First-principles data

We ran TPSS on Cs1 F7 La1 Lu1 (Amm2) and found that its electron effective mass is 0.82 m_e.

We ran r2SCAN on Cd3 O4 Zn1 (P-43m) (+1% equibiaxial strain in (110)) and found that its energy relative to the unstrained cell is 1.233 meV/atom and its mean in-plane stress, positive in tension is 1.339 GPa.

When Ba1 Ra1 Te6 (P-4) is calculated with PBEsol, the density is 6.939 g/cm³, the mean distance to the nearest neighbour is 3.101 Å, the lattice constant a is 7.943 Å, the lattice constant c is 4.282 Å, the mean distance from Ra to its 14 nearest neighbours is 3.817 Å and the mean distance from Ba to its 14 nearest neighbours is 3.781 Å.

When Mg2 S3 Te1 Zn2 (P3m1) (at 6 GPa) is calculated with HSE06, the lattice constant a is 3.916 Å, the lattice constant c is 13.01 Å, the density is 3.873 g/cm³, the mean distance to the nearest neighbour is 2.374 Å, the shortest distance from S to its first shell of neighbours is 2.296 Å and the longest distance from S to its first shell of neighbours is 2.390 Å.